formula	symmetry	case	functional	remark	result
CaMgPb(100) surface	#62	top layer Ca, then Mg	r2SCAN meta-GGA	-	isotropic part of the surface stress tensor (positive for tension) 0.2 N/m
BaNiSi2	Pmmn	(001) surface, ending in Ba over 2 Si	r2SCAN meta-GGA	-	surface energy γ 0.60 J/m²
K2SrNb6Cl18(10-11) surface	#148	top layer a half-occupied layer of Sr, then Cl	r2SCAN meta-GGA	-	Δz of surface Sr (positive away from the slab center) -0.92 Å
ScAl3N4	#8	oxygen atom occupying a nitrogen lattice site (O_N), crystallographic site 2a located at 0.56, 0, 0.25	r²SCAN with HSE06 band edges	further charges may be stable	photoluminescence linewidth at room temperature for recombination of a valence-band hole with the defect in charge state 0 0.60 eV